Calculated properties

otherwise H-covered Si(001)-2×1, reaction I* + H* → HI(g) (recombinative desorption) at neighbouring atoms of two dimers in one row (Ge-I and Ge-H), 2.36 nm² cell / r2SCAN+rVV10 / ΔE_ZPE of the reaction, with the products at infinite separation: -0.08 eV